At the r2SCAN level, trigonal thallium tellurite (Tl₂TeO₃) in P3 (temperature: 300, carriers: holes, doping: 19) shows a holes' deformation potential of 1.9 eV and an electronic permittivity, as AMSET was given it of 5.2.
According to r2SCAN, SrAuP in P63/mmc has a density of 7.52 g/cm³ and a states at Fermi level of 0.02 per eV per atom.
At the the Bethe-Salpeter equation (on r2SCAN's bands) level, monoclinic Na₂TiO₃ in C2/c shows a total oscillator strength of the first bright exciton of 0.12 per nm³, a height of the lowest singlet exciton above the lowest triplet of 76.4 meV, a best-polarised oscillator strength of the first bright exciton of 0.4 per nm³, a binding energy of the lowest singlet exciton by the Bethe-Salpeter equation of 1.387 eV, a height of the first bright exciton above the lowest singlet of 109 meV and a separation of the lowest singlet from the first that isn't dark of 44 meV.
At the r2SCAN+D4 level, orthorhombic Ga₆P₅SCl in Pmn2₁ shows an electron effective mass of 0.73 m_e.
At the r2SCAN level, orthorhombic Sr₂Rh₅B₄ in Fmmm shows a calculated band gap of 0.0 eV.
According to HSE06, hexagonal KYO₂ in P6₃/mmc has a volume of 16 Å³/atom.
At the PBEsol level, tetragonal TiZnAl₂ in P4/mmm shows a resistivity at 300 K of 7 μΩ cm.
According to PBE against the same structure, γ''-NbNi3 in I4/mmm (compare: structure) has an energy in PBE above the lower structure in its try's report of 7 meV per atom.